{"compound": "Al4Pd6Sr", "space_group": "P-6m2, #187", "method": "r²SCAN", "volume [Å³/atom]": 16.6}